DFT-r2SCAN gives PaInRa2O6 (Fm-3m) a shear modulus of 66 GPa and a Young's modulus of 169 GPa. DFT-r2SCAN gives GaSc2C (P63/mmc) a shear modulus of 56 GPa and a Young's modulus of 139 GPa. DFT-r2SCAN gives Mg12Nd (I4/mmm) a shear modulus of 32 GPa and a Young's modulus of 77 GPa. DFT-r2SCAN gives CaIr2Si2 (P4/nmm) a shear modulus of 56 GPa and a Young's modulus of 150 GPa. r2SCAN+rVV10 predicts that Sn2Ca3Se2S3 (I4/mmm) has a shear modulus of 33 GPa and a Young's modulus of 84 GPa. r2SCAN+U predicts that Ca7NdAl4Ta4O24 (P1) has a shear modulus of 106 GPa and a Young's modulus of 269 GPa. DFT-r2SCAN predicts that Sc16EuBa15O40 (Pm) has a shear modulus of 53 GPa and a Young's modulus of 137 GPa. DFT-r2SCAN predicts that Sc2BeGeS6 (P21/c) has a shear modulus of 23 GPa and a Young's modulus of 58 GPa. r2SCAN+U gives Fe9O14 (P21/c) a shear modulus of 87 GPa and a Young's modulus of 228 GPa. DFT-r2SCAN gives Ru2BaP2 (I4/mmm) a shear modulus of 52 GPa and a Young's modulus of 134 GPa. r2SCAN+rVV10 predicts that Sr12Na4K2O15 (I4/mmm) has a shear modulus of 47 GPa and a Young's modulus of 116 GPa. DFT-r2SCAN gives Co2YSi2 (I4/mmm) a shear modulus of 109 GPa and a Young's modulus of 266 GPa. DFT-r2SCAN predicts that Au17Ag9Ca (Imm2) has a shear modulus of 21 GPa and a Young's modulus of 60 GPa. r2SCAN+rVV10 gives In2Cd13Se16 (I-42m) a shear modulus of 14 GPa and a Young's modulus of 38 GPa. DFT-PBEsol predicts that FeZr3 (I-42m) has a shear modulus of 10 GPa and a Young's modulus of 31 GPa. r2SCAN+U gives GeMoO5 (Cmcm) a shear modulus of 76 GPa and a Young's modulus of 204 GPa. r2SCAN+rVV10 gives Ba9Sb2Te6 (P-31m) a shear modulus of 14 GPa and a Young's modulus of 36 GPa. r2SCAN+rVV10 predicts that CuPt6Te (Fm-3m) has a shear modulus of 40 GPa and a Young's modulus of 114 GPa. DFT-r2SCAN gives ScTa5O14 (C2) a shear modulus of 71 GPa and a Young's modulus of 187 GPa. r2SCAN+rVV10 predicts that Al2CuPN4 (I-42m) has a shear modulus of 119 GPa and a Young's modulus of 303 GPa. r2SCAN+rVV10 predicts that KV3O8 (Pc) has a shear modulus of 18 GPa and a Young's modulus of 45 GPa. r2SCAN+rVV10 predicts that SrTeSe2 (P-421m) has a shear modulus of 26 GPa and a Young's modulus of 64 GPa. DFT-r2SCAN predicts that Be4AgCu3 (P4/mmm) has a shear modulus of 71 GPa and a Young's modulus of 184 GPa. DFT-r2SCAN predicts that ReCuO4 (Cmcm) has a shear modulus of 16 GPa and a Young's modulus of 42 GPa. r2SCAN+rVV10 predicts that Co8Ca3NaKGe8 (I4mm) has a shear modulus of 37 GPa and a Young's modulus of 88 GPa. DFT-r2SCAN predicts that Si2P2H7 (P-1) has a shear modulus of 3 GPa and a Young's modulus of 7 GPa. r2SCAN+rVV10 gives LaBi4CrV5W3O32 (P1) a shear modulus of 45 GPa and a Young's modulus of 109 GPa. DFT-r2SCAN predicts that Al2Re (Immm) (non-spin-polarized) has a shear modulus of 108 GPa and a Young's modulus of 272 GPa. DFT-PBEsol predicts that Zr2N (I41/amd) has a shear modulus of 92 GPa and a Young's modulus of 233 GPa. DFT-r2SCAN gives Al3VZr2 (R-3m) a shear modulus of 94 GPa and a Young's modulus of 223 GPa. DFT-r2SCAN predicts that BaMg2Al2N4 (P4/m) has a shear modulus of 87.4 GPa and a Young's modulus of 216 GPa. r2SCAN+rVV10 gives Sr3TeSe2 (Immm) a shear modulus of 28 GPa and a Young's modulus of 68 GPa.